Calculated properties

According to DFT-r2SCAN, the (010) surface of Sr5Si4 [C2/m, no. 12] (9.6 Å film) has a surface energy per unit area of 0.89 J/m^2.